Computed values

DFT-PBEsol run on wurtzite GaN with Ca on 8.33% of the cation sites and Zr on 8.33% of the cation sites, stress-free, one quasi-random Ga40Ca4Zr4N48 cell, single domain (remark: not checked against measurements) finished: elastic constant C11 = 281 GPa, elastic constant C12 = 127 GPa, elastic constant C13 = 104 GPa, elastic constant C33 = 280 GPa, elastic constant C44 = 74 GPa
DFT (r2SCAN) run on wurtzite AlN with Ca on 12.5% of the cation sites and compensating vacancies on 4.17% of the N sites, stress-free, one quasi-random Al42Ca6N46 cell, single domain (remark: not checked against measurements) finished: elastic constant C11 = 295 GPa, elastic constant C12 = 118 GPa, elastic constant C13 = 100 GPa, elastic constant C33 = 280 GPa, elastic constant C44 = 98 GPa
DFT (r2SCAN) run on Si-alloyed polar Pca2₁ HfO2 with Si on 3.12% of cation sites, stress-free, one quasi-random Hf31SiO64 cell, single domain, axis 1 the long one and 3 along the polarization as counted from fluorite (remark: not checked against measurements) finished: elastic constant C11 = 327 GPa, elastic constant C22 = 387 GPa, elastic constant C33 = 398 GPa, elastic constant C23 = 127 GPa, elastic constant C13 = 91 GPa, elastic constant C12 = 118 GPa
r²SCAN+rVV10 run on HfO2:In (Pca2₁, 6.25% cation-site substitution, 1.56% of O sites vacant for charge balance), (111) film at 0% biaxial strain, one quasi-random Hf30In2O63 cell, single domain, axis 1 the long one and 3 along the polarization as counted from fluorite (remark: not checked against measurements) finished: elastic constant C11 = 390 GPa, elastic constant C22 = 404 GPa, elastic constant C33 = 404 GPa, elastic constant C23 = 135 GPa, elastic constant C13 = 120 GPa, elastic constant C12 = 154 GPa
hybrid DFT (HSE06) run on Ga-substituted wurtzite Al0.83Sc0.17N (8.33% cation-site substitution), stress-free, one quasi-random Al36Sc8Ga4N48 cell, single domain (remark: not checked against measurements) finished: elastic constant C11 = 350 GPa, elastic constant C12 = 145 GPa, elastic constant C13 = 124 GPa, elastic constant C33 = 290 GPa, elastic constant C44 = 108 GPa
DFT (r2SCAN) run on polar orthorhombic (Pca21) Hf0.5Zr0.5O2, (001) film at +2% biaxial strain, one quasi-random Hf16Zr16O64 cell, single domain, axis 1 the long one and 3 along the polarization as counted from fluorite (remark: not checked against measurements) finished: elastic constant C11 = 223 GPa, elastic constant C22 = 371 GPa, elastic constant C33 = 359 GPa, elastic constant C23 = 108 GPa, elastic constant C13 = 58 GPa, elastic constant C12 = 64 GPa
r²SCAN+rVV10 run on wurtzite Al0.67Sc0.33N with Ga on 8.33% of the cation sites, (0001) film at -2% biaxial strain, one quasi-random Al28Sc16Ga4N48 cell, single domain (remark: not checked against measurements) finished: elastic constant C11 = 326 GPa, elastic constant C12 = 164 GPa, elastic constant C13 = 138 GPa, elastic constant C33 = 266 GPa, elastic constant C44 = 84 GPa
DFT (LDA) run on polar orthorhombic (Pca21) ZrO2 with Sc on 6.25% of the cation sites and compensating vacancies on 1.56% of the O sites, (111) film at 0% biaxial strain, one quasi-random Zr30Sc2O63 cell, single domain, axis 1 the long one and 3 along the polarization as counted from fluorite (remark: not checked against measurements) finished: elastic constant C11 = 387 GPa, elastic constant C22 = 386 GPa, elastic constant C33 = 381 GPa, elastic constant C23 = 135 GPa, elastic constant C13 = 129 GPa, elastic constant C12 = 164 GPa
DFT (LDA) run on wurtzite Al0.75Sc0.25N with silicon substituted on 6.25% of cation sites and a compensating cation-vacancy concentration of 2.08% of cation sites, (0001) film at +3% biaxial strain, one quasi-random Al32Sc12Si3N48 cell, single domain (remark: not checked against measurements) finished: elastic constant C11 = 290 GPa, elastic constant C12 = 128 GPa, elastic constant C13 = 123 GPa, elastic constant C33 = 122 GPa, elastic constant C44 = 118 GPa
DFT (LDA) run on wurtzite Zn0.67Mg0.33O with titanium substituted on 2.08% of cation sites and a compensating cation-vacancy concentration of 2.08% of cation sites, stress-free, one quasi-random Zn30Mg16TiO48 cell, single domain (remark: not checked against measurements) finished: elastic constant C11 = 201 GPa, elastic constant C12 = 122 GPa, elastic constant C13 = 105 GPa, elastic constant C33 = 175 GPa, elastic constant C44 = 41 GPa
DFT-PBEsol run on Mg and Hf co-doped wurtzite Al0.75Sc0.25N (2.08% and 2.08% of cation sites, respectively), stress-free, one quasi-random Al34Sc12HfMgN48 cell, single domain (remark: not checked against measurements) finished: elastic constant C11 = 304 GPa, elastic constant C12 = 144 GPa, elastic constant C13 = 128 GPa, elastic constant C33 = 217 GPa, elastic constant C44 = 96 GPa
DFT-PBEsol run on polar orthorhombic (Pca2_1) HfO2, Sn on 3.12% of cation sites, uncompensated O vacancies on 1.56% of O sites, stress-free, one quasi-random Hf31SnO63 cell, single domain, axis 1 the long one and 3 along the polarization as counted from fluorite (remark: not checked against measurements) finished: elastic constant C11 = 371 GPa, elastic constant C22 = 373 GPa, elastic constant C33 = 371 GPa, elastic constant C23 = 122 GPa, elastic constant C13 = 108 GPa, elastic constant C12 = 139 GPa
DFT (r2SCAN) run on Y-substituted wurtzite GaN (8.33% cation-site substitution), (0001) film at -3% biaxial strain, one quasi-random Ga44Y4N48 cell, single domain (remark: not checked against measurements) finished: elastic constant C11 = 357 GPa, elastic constant C12 = 167 GPa, elastic constant C13 = 122 GPa, elastic constant C33 = 388 GPa, elastic constant C44 = 76 GPa
DFT-PBEsol run on polar orthorhombic (Pca21) Hf0.5Zr0.5O2 with Ce on 3.12% of the cation sites, stress-free, one quasi-random Zr16Hf15CeO64 cell, single domain, axis 1 the long one and 3 along the polarization as counted from fluorite (remark: not checked against measurements) finished: elastic constant C11 = 372 GPa, elastic constant C22 = 384 GPa, elastic constant C33 = 372 GPa, elastic constant C23 = 129 GPa, elastic constant C13 = 116 GPa, elastic constant C12 = 149 GPa
DFT-PBEsol run on ZrO2:Ni (Pca2₁, 9.38% cation-site substitution, 4.69% of O sites vacant for charge balance), stress-free, one quasi-random Zr29Ni3O61 cell, single domain, axis 1 the long one and 3 along the polarization as counted from fluorite (remark: not checked against measurements) finished: elastic constant C11 = 268 GPa, elastic constant C22 = 334 GPa, elastic constant C33 = 327 GPa, elastic constant C23 = 115 GPa, elastic constant C13 = 85 GPa, elastic constant C12 = 114 GPa
DFT (LDA) run on Sc- and F-doped o-ZrO2 (Pca2₁), Sc on 3.12% of cation sites and F on 1.56% of anion sites, stress-free, one quasi-random Zr31ScO63F cell, single domain, axis 1 the long one and 3 along the polarization as counted from fluorite (remark: not checked against measurements) finished: elastic constant C11 = 401 GPa, elastic constant C22 = 390 GPa, elastic constant C33 = 373 GPa, elastic constant C23 = 133 GPa, elastic constant C13 = 127 GPa, elastic constant C12 = 165 GPa
DFT (r2SCAN) run on Ge-alloyed polar Pca2₁ ZrO2 with Ge on 6.25% of cation sites, (111) film at -1% biaxial strain, one quasi-random Zr30Ge2O64 cell, single domain, axis 1 the long one and 3 along the polarization as counted from fluorite (remark: not checked against measurements) finished: elastic constant C11 = 310 GPa, elastic constant C22 = 376 GPa, elastic constant C33 = 383 GPa, elastic constant C23 = 134 GPa, elastic constant C13 = 99 GPa, elastic constant C12 = 125 GPa
DFT (r2SCAN) run on wurtzite GaN with In on 33.3% of the cation sites, stress-free, one quasi-random Ga32In16N48 cell, single domain (remark: not checked against measurements) finished: elastic constant C11 = 301 GPa, elastic constant C12 = 123 GPa, elastic constant C13 = 96 GPa, elastic constant C33 = 324 GPa, elastic constant C44 = 77 GPa
hybrid DFT (HSE06) run on Zn and Si co-doped wurtzite GaN (16.7% and 16.7% of cation sites, respectively), stress-free, one quasi-random Ga32Zn8Si8N48 cell, single domain (remark: not checked against measurements) finished: elastic constant C11 = 358 GPa, elastic constant C12 = 131 GPa, elastic constant C13 = 99 GPa, elastic constant C33 = 389 GPa, elastic constant C44 = 98 GPa
DFT-PBEsol run on Lu-substituted wurtzite AlN (33.3% cation-site substitution), (0001) film at -3% biaxial strain, one quasi-random Al32Lu16N48 cell, single domain (remark: not checked against measurements) finished: elastic constant C11 = 287 GPa, elastic constant C12 = 151 GPa, elastic constant C13 = 131 GPa, elastic constant C33 = 274 GPa, elastic constant C44 = 60 GPa
r²SCAN+rVV10 run on HfO2:Sc (Pca2₁, 12.5% cation-site substitution, 3.12% of O sites vacant for charge balance), stress-free, one quasi-random Hf28Sc4O62 cell, single domain, axis 1 the long one and 3 along the polarization as counted from fluorite (remark: not checked against measurements) finished: elastic constant C11 = 383 GPa, elastic constant C22 = 400 GPa, elastic constant C33 = 398 GPa, elastic constant C23 = 132 GPa, elastic constant C13 = 116 GPa, elastic constant C12 = 151 GPa
hybrid DFT (HSE06) run on Ca and Hf co-doped wurtzite GaN (16.7% and 16.7% of cation sites, respectively), stress-free, one quasi-random Ga32Ca8Hf8N48 cell, single domain (remark: not checked against measurements) finished: elastic constant C11 = 251 GPa, elastic constant C12 = 122 GPa, elastic constant C13 = 108 GPa, elastic constant C33 = 222 GPa, elastic constant C44 = 70 GPa
r²SCAN+rVV10 run on Ca-substituted wurtzite ZnO (25% cation-site substitution), (0001) film at -3% biaxial strain, one quasi-random Zn36Ca12O48 cell, single domain (remark: not checked against measurements) finished: elastic constant C11 = 165 GPa, elastic constant C12 = 114 GPa, elastic constant C13 = 105 GPa, elastic constant C33 = 184 GPa, elastic constant C44 = 20 GPa
DFT (r2SCAN) run on oxygen-doped wurtzite Al0.75Sc0.25N (6.25% of the anion sites) with 2.08% compensating cation vacancies, (0001) film at +1% biaxial strain, one quasi-random Al35Sc12N45O3 cell, single domain (remark: not checked against measurements) finished: elastic constant C11 = 305 GPa, elastic constant C12 = 132 GPa, elastic constant C13 = 116 GPa, elastic constant C33 = 230 GPa, elastic constant C44 = 106 GPa